Within r2SCAN, Y6CrSi2S14 (P1, triclinic) is found to have a hole mass along an axis tilted 12° from [1−11] of 7.5 mₑ, an effective hole mass mh parallel to [1−1−1] of 22 mₑ and a hole mass along an axis tilted 28° from [11−1] of 29 mₑ. Within r2SCAN+U, V2MoSiO6 (P1, triclinic) is found to have a hole mass 9° off the ab-plane normal of 2.8 mₑ, a hole effective mass at 9° from the a axis of 5.2 mₑ and a hole mass 20° off the (010) normal of 7.5 mₑ.